DFT results

Q: What does PBEsol on HSE06 geometries give for titanium on the lanthanum site (TiLa) in A-type lanthanum oxide (charge 0, spin 1/2, about Cs symmetry, nucleus: La with 7 O at 2.34 to 2.73 Å, 3.42 Å from the atom with the most spin, mean of 2 alike) (remark: hardly checked against measurements for such a metal; the isotropic part lacks core polarization)?
A: The ¹³⁹La Fermi contact hyperfine coupling is 0.54 MHz and the b(¹³⁹La) (A∥ = a_iso + 2b) is 0.09 MHz.